When the gas-phase dissociation TeCl(NHMe)⁺ → Te(NHMe) + Cl⁺ is calculated with ωB97M-V//ωB97X-D3(BJ) (remark: not checked against measurements), the dissociation energy at 0 K is 7.62 eV. We ran DLPNO-CCSD(T)/CBS//B3LYP-D4 plus ωB97M-V/SMD solvation on aqueous Si-O scission with OH⁻ as the etching species (Si(OSiH3)F2-OSiH3 cluster for SiO2) (3 further explicit waters, etchant at 1 mol/L, associative path) (remark: this method missed its lab check) and found that its Gibbs energy of the reactant complex relative to the separated reactants (25 °C) is 37.4 kJ/mol, its Gibbs energy of the first transition state relative to the separated reactants (Si-O forms and H transfer, 25 °C) is 44.2 kJ/mol, its Gibbs energy of the intermediate relative to the separated reactants (adduct, 25 °C) is -49.0 kJ/mol, its Gibbs energy of the second transition state relative to the separated reactants (Si-O breaks, 25 °C) is 17.8 kJ/mol and its Gibbs energy of the product complex relative to the separated reactants (25 °C) is -38.3 kJ/mol.